HSE06 predicts that Ti2Bi(100) surface (space group I4/mmm) (t_film = 10.2 Å) (remark: doubtful: it includes the strain energy of another functional's geometry) has a surface formation energy of 1.45 J m-2.
PBEsol predicts that the (010) surface of Ti2VSi3 (space group Amm2) (3.7 Å film) has a surface formation energy of 2.36 J m-2.
PBEsol predicts that KSnH(100) surface (space group Ama2) (t_film = 14.0 Å) has a surface formation energy of 0.48 J m-2.
r2SCAN gives the (100) surface of BaCaTe4 (space group P4/nbm) (6.9 Å film) a surface formation energy of 0.39 J m-2.
PBEsol+U gives FeSeS(010) surface (space group P21/c) (t_film = 5.5 Å) (remark: doubtful: it includes the strain energy of another functional's geometry) a surface formation energy of 1.12 J m-2.
HSE06 predicts that Co5NiGa6(010) surface (space group Cmmm) (t_film = 18.1 Å) (remark: doubtful: it includes the strain energy of another functional's geometry) has a surface formation energy of 1.03 J m-2.
HISS+SOC gives Cd3S2Te(010) surface (space group Fdd2) (t_film = 19.2 Å) (remark: doubtful: it includes the strain energy of another functional's geometry) a surface formation energy of 0.32 J m-2.
r2SCAN gives the (010) surface of MgPb4Se5 (space group C2/m) (8.4 Å film) a surface formation energy of 0.30 J m-2.
SCAN gives the (110) surface of CaTiF6 (space group Fm-3m) (11.6 Å film) (remark: doubtful: it includes the strain energy of another functional's geometry) a surface formation energy of 0.59 J m-2.
PBEsol gives Hf2TaC2N(11-20) surface (space group P3m1) (t_film = 9.6 Å) a surface formation energy of 3.41 J m-2.
PBEsol gives Ti5Mn4Cu(110) surface (space group P4/mmm) (t_film = 4.2 Å) a surface formation energy of 2.42 J m-2.
r2SCAN predicts that orthorhombic CsAgCl2(001) surface (t_film = 8.3 Å) has a surface formation energy of 0.18 J m-2.
SevenNet-l3i5 (machine-learned potential) gives BaAgSn(100) surface (space group P4/nmm) (t_film = 7.3 Å) a surface formation energy of 0.44 J m-2.
PBEsol gives the (11-20) surface of Cs3Cl2Br (space group P-3m1) (9.9 Å film) a surface formation energy of 0.19 J m-2.
PBEsol gives PtSeTe(010) surface (space group P21/m) (t_film = 7.8 Å) a surface formation energy of 0.97 J m-2.
r2SCAN predicts that the (010) surface of Ca2PF (space group Pmmn) (8.5 Å film) has a surface formation energy of 0.82 J m-2.